| Crystal | Symmetry | Case | Functional | Remark | Volume [Å³ per atom] |
|---|---|---|---|---|---|
| tetragonal RhNiAl₂ | P4/mmm | (001) biaxial strain, ε = -2.4% | PBEsol | - | 12 |
| orthorhombic GeTeSe₄ | Cmmm | - | PET-OMAD-S (machine-learned potential) | doubtful: it relaxed to a cell whose proportions differ from the given one's by over 8% | 26 |